{"formula": "FrLuSe2", "sg": "R-3m, rhombohedral", "xc": "MS0", "mean atomic volume [Å³ per atom]": 32.0}
{"formula": "LiAlSe2", "sg": "P-3m1, trigonal", "xc": "GGA-PBEsol", "mean atomic volume [Å³ per atom]": 18.4}
{"formula": "ordered PdNiGe0.5Si0.5", "sg": "P4mm, tetragonal", "xc": "r2SCAN-L", "mean atomic volume [Å³ per atom]": 13.3}
{"formula": "ordered Hg0.5Zn0.5Te", "sg": "R3m, rhombohedral", "xc": "GGA-PBEsol", "mean atomic volume [Å³ per atom]": 31.2}
{"formula": "GaAl3AsP2Sb", "sg": "Cm", "xc": "DFT-LDA", "mean atomic volume [Å³ per atom]": 22.5}
{"formula": "Al2BP3", "sg": "P3m1, trigonal", "xc": "WC", "mean atomic volume [Å³ per atom]": 17.5}
{"formula": "ordered Ge0.5SiSn0.5C", "sg": "P3m1, trigonal", "xc": "HSE", "mean atomic volume [Å³ per atom]": 15.5}
{"formula": "YBrCl2", "sg": "P1", "xc": "r2SCAN+D3(BJ)", "mean atomic volume [Å³ per atom]": 32.0}
{"formula": "InAl5As6", "sg": "P3m1", "xc": "GGA-PBEsol", "mean atomic volume [Å³ per atom]": 23.7}
{"formula": "Hg3As2I2", "sg": "C2/m, monoclinic", "case": "at 1 GPa", "xc": "r2SCAN+D3(BJ)", "mean atomic volume [Å³ per atom]": 30.0}
{"formula": "Y4NbV3Si4", "sg": "I-42m, tetragonal", "xc": "BEEF-vdW", "remark": "doubtful", "mean atomic volume [Å³ per atom]": 19.4}
{"formula": "MgCuO2", "sg": "Cmme, orthorhombic", "case": "-3% uniaxial strain parallel to [010]", "xc": "HSE", "mean atomic volume [Å³ per atom]": 9.4}